[PET-OMat-S (machine-learned potential)] Ba2AgCuP2 in P-6m2, no. 187: formation energy = -0.7 eV per atom
[HSE06] NaInZrF6 in P312, no. 149: formation energy = -3.2 eV per atom
[HSE06] Ta2MoIr in P4/mmm, no. 123: formation energy = -0.5 eV per atom
[LDA] SrCaCl4 in P4/mmm, 1 + 1 superlattice (remark: doubtful: it includes the strain energy of another functional's geometry): formation energy = -2.7 eV per atom